crystal; case; theory; remark; core-level Mo 3d5/2 binding energy (from the Fermi level, calibrated to one measured line) [eV]; core-level Mo 3d5/2 binding-energy shift (relative to the substrate's own line) [eV]
Mo(110) with one threefold-site O atom per two top-layer Mo atoms (2×1 periodicity); "surface Mo atom (bonded to O and 10 Mo, and to Cl of the adsorbate; 1.1 Å below the adsorbate-free surface's top heavy atom; one of 3 alike) beside the adsorbed product of the step HfCl4 → HfCl3* + Cl*, coverage 0.89 per nm²"; RPBE ΔSCF on r²SCAN+rVV10 geometries; "its lab check passed, but had no case like this; the product may have lower forms"; 228.05; 0.16